1. a shorted capacitor of tetragonal (P4mm) PbTiO3 (001) between Pt(001) electrodes, 17 cation planes thick, ending in TiO2, fcc Pt strained to fit the film, abrupt single-domain model, with Zr in place of all the outermost cations at its top interface, polarized away from the top interface, at the interface that the polarization points toward: r2SCAN+rVV10 (remark: not checked against measurements) interfacial Ti–Pt contact density (Ti in the film, Pt in the electrode) 26.6 per nm², shortest distance from a film titanium atom to an electrode platinum atom 2.83 angstrom, average length of interfacial contacts between Ti atoms of the film and Pt atoms of the electrode 2.83 angstrom